Computed values

According to HISS, an O vacancy with Mg in place of Hf beside it near the interface of amorphous HfO2 on amorphous In2O3 (depth in a-In₂O₃ = 0.6 Å, relative to interface 1) (remark: one site in one model; one charge is only metastable; a nearby site is lower; a lower state of another sort isn't counted; the same calculation in HSE06 missed its lab check) has an E(0/-1) − EV, with EV of amorphous In₂O₃ of 4.08 eV.